Q: What does ωB97X-D3(BJ) give for gaseous W(CO)3⁺ (doublet, cation of: tricarbonyltungsten)?
A: The q_Hirshfeld(W) is 0.72 e, the minimum Hirshfeld fragment charge of one carbonyl ligand is 0.07 e, the highest Hirshfeld charge on any carbonyl ligand is 0.11 e, the Hirshfeld spin population ρ_spin(W) is 0.73, the Hirshfeld spin population per carbonyl ligand (minimum value) is 0.07 and the highest Hirshfeld spin population on one carbonyl ligand is 0.10.

Q: What does LAK on r2SCAN geometries give for an O atom (bonded to 1 Ga and 2 Zn; to 1 In, 1 Ga and 2 Zn without the defect; 2.90 Å from the defect) at an O vacancy holding one H (charge -1; as H on metal; the missing O was bonded to 2 In and 1 Ga; nearest metals Ga at 2.0 Å, In at 2.6 Å, In at 2.9 Å, Ga at 2.9 Å and Zn at 3.3 Å) in amorphous InGaZnO4 of low density (5.53 g/cm³) (remark: such values missed their lab check; a learned potential made the glass; metals trap two of the electrons, and in HSE06 such forms are almost never as stable as charge +1)?
A: The nuclear quadrupole coupling constant C_Q of ¹⁷O is -4.43 MHz.

Q: What does r2SCAN+rVV10//rev-vdW-DF2 give for the reaction Ru(EtCp)* + H* → Ru* + EtCpH* on Ru(10-11) (EtCpH: 1-ethylcyclopentadiene) (remark: this method puts whole depositions too far uphill)?
A: The ΔE_rxn (species adsorbed separately) is 0.54 eV.

Task: estimate the rev-vdW-DF2//r2SCAN+rVV10 result for the reaction Si-H* + Hf(NMe2)4 → Si-NMe2* + HfH(NMe2)3 (Hf(NMe2)4 = tetrakis(dimethylamido)hafnium) at a full inhibitor layer of butylphosphonic acid (bound by BuPO3H2 + H* → PC4H10O3* + H2; 5.1 per nm²), less one molecule per cell, on Si(100)-(2×1), with one H on each dimer atom (1.18 nm² cell) (remark: not checked against measurements; a structure isn't fully relaxed; a surface atom is drawn up, over an unknown barrier; from a constrained structure, not a true saddle; other bonds change too).
Answer: apparent activation energy relative to the separated reactants 3.55 eV and activation energy from the adsorbed state 4.16 eV

Task: estimate the r2SCAN with HSE06 band edges result for Cr on Ge's site in zinc-blende GeSi in F-43m (with the pure elements as reservoirs) (remark: not checked against measurements).
Answer: energy of defect formation with the Fermi level at the gap centre 2.27 eV and lowest-formation-energy charge state at midgap 0.00 e

Task: estimate the ωB97M-V//ωB97X-D3(BJ) result for the gas-phase ion-pair formation e⁻ + AsO2Br → AsO2⁺ + Br⁻ + e⁻ (remark: not checked against measurements).
Answer: 0 K thermochemical limit for the reaction 9.23 eV

Task: estimate the HSE06 (partly with r2SCAN force constants) + T-matrix and Boltzmann transport result for Mo on the Si site in 3C-SiC (1×10²⁰ cm⁻³ of defects in the +2 charge state, neglecting phonon-carrier scattering) (remark: the same calculation in r2SCAN missed its lab check on dopants that give free carriers; may not be converged in the phonon mesh; from a small supercell, whose images affect the defect strongly).
Answer: lattice thermal conductivity κL at 300 K in the mass-only approximation for defect scattering 237 W/(m K)

Q: What does HSE06 give for AgO in P42/mmc (r2SCAN structure)?
A: The G/A (ballistic) across (001) is 0.449 ×10¹⁵ S/m², the G/A (ballistic) across (100) is 0.309 ×10¹⁵ S/m², the G/A (ballistic) across (110) is 0.324 ×10¹⁵ S/m², the G/A (ballistic) across (101) is 0.382 ×10¹⁵ S/m² and the G/A (ballistic) across (111) is 0.367 ×10¹⁵ S/m².

Q: What does HSE06 give for the C interstitial near the SiO₂/4H-SiC(112̄0) interface (within the a-SiO₂ film, 4.7 Å away from interface no. 1, (2 O, 1 Si)-coordinated at net charge +2, (1 O, 2 Si)-coordinated at net charge -2) (remark: one site in one model; shallow levels aren't counted; includes a wider rearrangement of the stack)?
A: The equilibrium charge state for EF = E_VBM of 4H-SiC is 2 e and the stable charge state at the CBM of 4H-SiC is -1 e.

Task: estimate the transition-state theory on rev-vdW-DF2//r2SCAN+rVV10 result for Si2H6 adsorbed on dried amorphous SiO2, with strained, exposed Si and 1.4 free OH per nm² (1.45 nm² cell) (remark: not checked against measurements; a lower, reacted state exists; one patch of a glass that a learned potential made; the slab has a lower form).
Answer: Arrhenius Ea for molecular desorption at 250 °C 0.36 eV, common logarithm of k_des in s⁻¹ for the molecularly adsorbed species leaving intact at 150 °C 11.3, common logarithm of k_des in s⁻¹ for the molecularly adsorbed species leaving intact at 250 °C 12.1, common logarithm of k_des in s⁻¹ for the molecularly adsorbed species leaving intact at 350 °C 12.7 and common logarithm of k_des in s⁻¹ for the molecularly adsorbed species leaving intact at 450 °C 13.0

Task: estimate the HSE06-D3(BJ)//r2SCAN+rVV10 result for the reaction Mg* + 2 Cl* + Hacnac(g) → Mg vacancy + MgCl(acnac)(g) + HCl(g) (acnac = 4-iminopent-2-en-2-olate) at a top Mg atom (originally bonded to 5 Cl) on MgCl₂(101̄4) slab (1.56 nm² slab cell) (remark: r2SCAN+rVV10 missed its lab check on which materials etch).
Answer: energy of the overall reaction per atom removed 3.04 eV

Q: What does B3LYP-D4/C-PCM give for the first transition state in the aqueous cleavage of the Si-O bond of Si(OH)2(O⁻)-OSiH3 (a cluster model of SiO2 in an alkali) by HF (3 further explicit waters, etchant at 1 mol/L, associative path; at this point: Si-F forms)?
A: The distance between the central Si and the leaving O is 1.676 Å, the magnitude of the unstable-mode frequency is 146 1/cm, the forming Si–F bond distance is 2.169 Å and the angle between the incoming and leaving groups at the reaction center is 177 deg.